First-principles data

formula  theory  shortest film–substrate distance [angstrom]  interfacial dipole shift [eV]
tetragonal Ba2Nb5O9(001)/orthorhombic Zn2SnO4(010) [spinel (110)]  r2SCAN+rVV10  2.54  -2.33